1. In3S4 (I41/amd), platinum substituting for indium (4-fold site), sublattice concentration 1/12: DFT-PBEsol average DOS within approximately ±0.4 eV of the Fermi level 0.170 states/eV per atom
2. Rh12CoNi3 (P4/mmm): DFT-r2SCAN average DOS within approximately ±0.4 eV of the Fermi level 1.064 states/eV per atom, spin polarisation in the vicinity of the Fermi level -21.94 %, highest spin magnetic moment among all atomic sites 2.244 μB
3. BaNi4Au8 (I4/mmm): r2SCAN+rVV10 average DOS within approximately ±0.4 eV of the Fermi level 0.751 states/eV per atom
4. Co3NiMn4 (Im-3m): DFT-PBEsol average DOS within approximately ±0.4 eV of the Fermi level 0.882 states/eV per atom, spin polarisation in the vicinity of the Fermi level 47.69 %, highest spin magnetic moment among all atomic sites 2.975 μB
5. Fe5CoPd2Ni2 (P4/mmm): MS-PBEl average DOS within approximately ±0.4 eV of the Fermi level 0.700 states/eV per atom, spin polarisation in the vicinity of the Fermi level -58.30 %, highest spin magnetic moment among all atomic sites 3.076 μB
6. ScFe4Ga (F-43m), hafnium substituting for scandium, sublattice concentration 1/4: HISS average DOS within approximately ±0.4 eV of the Fermi level 0.317 states/eV per atom, spin polarisation in the vicinity of the Fermi level -20.20 %, total spin magnetic moment of the cell 41.93 μB, highest spin magnetic moment among all atomic sites 3.012 μB
7. NiAl3 (nickel trialuminide) (Pnma), palladium substituting for nickel, sublattice concentration 1/8: v2-sregTM average DOS within approximately ±0.4 eV of the Fermi level 0.288 states/eV per atom
8. BaPdAgSb2 (Cmme), bismuth substituting for antimony (4-fold site), sublattice concentration 1/12: mBEEF average DOS within approximately ±0.4 eV of the Fermi level 0.371 states/eV per atom
9. BaNb7O9 (P4/mmm), Cd substituting for Nb (site 3 of 3), 14.3% Cd: DFT-PBEsol average DOS within approximately ±0.4 eV of the Fermi level 0.336 states/eV per atom
10. Ca2Cu3Zn (Fmmm): r2SCAN+D3(BJ)-ATM average DOS within approximately ±0.4 eV of the Fermi level 0.433 states/eV per atom
11. pyrite-type iridium dioxide: DFT-HSE06 average DOS within approximately ±0.4 eV of the Fermi level 0.529 states/eV per atom
12. Sn3Si5 (P3m1), aluminum substituting for silicon (site 4 of 5), 5% Al doping: DFT-r2SCAN average DOS within approximately ±0.4 eV of the Fermi level 0.108 states/eV per atom